Calculated properties

hydrogen substituting for oxygen (H_O) in a-InGaZnO$_4$ at a low density of 4.75 g/cm³, mean over 6 sites with 2 In + 1 Ga around the site by HSE (remark: a learned potential made the glass; not checked against measurements) → smallest activation energy for an elementary H jump between metal cations, charge state +1 1.75 eV